r2SCAN run on Hf2AgIn3 (#123) finished: real dielectric function ε_1(633 nm) = 2.6, ε_2 at 633 nm = 25
r2SCAN+rVV10 run on C14H13AgBF4N5 (P-1) finished: average volume per atom = 10.1 Å³/atom
r2SCAN+rVV10 run on RbSrBiBr6 (P-31c) finished: Sr quadrupolar coupling constant C_Q (absolute value) = 9.53 MHz, highest NQR transition frequency for Sr = 1.59 MHz, EFG V_zz (Bi) = -0.37 ×10²¹ V/m², EFG asymmetry (Bi) = 0.00, Bi quadrupolar coupling constant C_Q (absolute value) = 3.76 MHz, highest NQR transition frequency for Bi = 0.627 MHz
r2SCAN+rVV10 run on RbLiNbCl6 (#163) finished: E_f = -1.87 eV per atom